Calculations on AuAgIn(110) surface [F-43m] (4.5 Å film) with DFT-PBEsol yield a vacuum work function of 4.53 eV.
With PBE+D4, we obtain for ordered AlP0.5As0.5(11-20) surface [R3m] (7.9 Å film) an ionization potential of 5.53 eV.
Calculations on the (10-10) surface of L11 NiCu [R-3m] (5.7 Å film) with PET-OMat-S (machine-learned potential) yield a γ_surf of 2.08 J/m^2.
With rev-vdW-DF2, we obtain for a neutral vacant N site (next to 2 Hf and 4 Zr) in ordered Hf0.5Zr0.5N [P-1] (32-atom cell) an electronic density of states near the Fermi level (within about 0.4 eV) of 0.332 states/eV per atom.
With PET-OMAD-S+D3(BJ) (machine-learned potential), we obtain for an isolated sheet of 1T-HfS2 [P-3m1] (2 layers) an energy of cleavage of 0.69 J/m^2.
With vdW-DF2, we obtain for a sheet of InBr [Cmcm] (2 layers) an E_vac − E_CBM of 3.06 eV.
Calculations on HfSn [R-3m] with DFT-PBEsol yield an electronic density of states near the Fermi level (within about 0.2 eV) of 0.729 states/eV per atom.
Calculations on InScO3 [R3c] with DFT-r2SCAN yield a bulk modulus K of 182 GPa.
Calculations on FeCo3Si4 [R3] with revPBE (remark: doubtful) yield an electronic density of states near the Fermi level (within about 0.4 eV) of 0.542 states/eV per atom and a spin polarization around the Fermi energy of -27.30 %.
With DFT-PBEsol, we obtain for a neutral vacant Zn site in PtAgCuZn [Pmm2] (32-atom cell) an electronic density of states near the Fermi level (within about 0.4 eV) of 0.351 states/eV per atom.
With DFT-PBE, we obtain for Nb substituting for Zr in ZrO2 [Pnma] (1 in 8) a unit-cell edge length a of 6.506 Å, a unit-cell parameter b of 4.042 Å, a c lattice constant of 9.707 Å, a ⟨d⟩ from the doped site to its 5 NNs of 2.000 Å and a change in cell volume per atom of -1.031 %.
Calculations on a sheet of AuBr [P42/ncm] (1 layer) with revTPSS (remark: doubtful) yield an electron band mass of 1.79 m_0.
Calculations on a neutral S antisite on the Ta site in TaWS4 [P-3m1] (36-atom cell, from the pure elements) with PBE+D3(BJ) yield a formation energy of 5.29 eV.
With PET-MAD-S 1.6 (machine-learned potential), we obtain for Hf2Te2H3F [Fmmm] a Debye temperature derived from elastic moduli of 251.4 K.
With DFT-PBEsol, we obtain for an isolated sheet of CuTe a vacuum work function of 4.40 eV.
Calculations on ordered PbS0.8Se0.2 [R-3m] with DFT-PBE yield a unit-cell edge length a of 4.274 Å, a c lattice constant of 52.35 Å, a theoretical density of 7.478 g/cm³, a mean nearest-neighbour (NN) spacing of 3.014 Å and a shortest interatomic distance d_min of 3.005 Å.